Simulation summary

r2SCAN predicts that PrPt2B2C (I4/mmm) has an electric field gradient Vzz at C of -2.61 ×10²¹ V/m².
r2SCAN gives Ba3Ir2H12 (P-3m1) an electric field gradient Vzz at Ir of -1.01 ×10²¹ V/m², a (Vxx − Vyy)/Vzz at the Ir site of 0.00, an Ir quadrupolar coupling magnitude of 19.9 MHz and a maximum iridium nuclear quadrupole resonance (NQR) frequency of 9.93 MHz.
r2SCAN gives Sr2Pt2Zn3 (C2/m) an electric field gradient Vzz at Pt of 25.7 ×10²¹ V/m² and a (Vxx − Vyy)/Vzz at the Pt site of 0.67.
r2SCAN predicts that Mn2AuN (P63/mmc) has an electric field gradient Vzz at Au of -6.50 ×10²¹ V/m² and a (Vxx − Vyy)/Vzz at the Au site of 0.88.
r2SCAN predicts that MgIrPdGa (Pmmm) has an electric field gradient Vzz at Ir of -4.73 ×10²¹ V/m² and a (Vxx − Vyy)/Vzz at the Ir site of 0.05.
r2SCAN predicts that Pt4Sn12Bi (Im-3) has an electric field gradient Vzz at Pt of 5.00 ×10²¹ V/m² and a (Vxx − Vyy)/Vzz at the Pt site of 0.00.
r2SCAN gives Ca2IrCuGa (Imm2) an electric field gradient Vzz at Ir of -22.9 ×10²¹ V/m² and a (Vxx − Vyy)/Vzz at the Ir site of 0.75.
r2SCAN predicts that SrAgIrF6 (P-31c) has an electric field gradient Vzz at Ir of -6.85 ×10²¹ V/m², a (Vxx − Vyy)/Vzz at the Ir site of 0.00, an Ir quadrupolar coupling magnitude of 135 MHz and a maximum iridium nuclear quadrupole resonance (NQR) frequency of 67.5 MHz.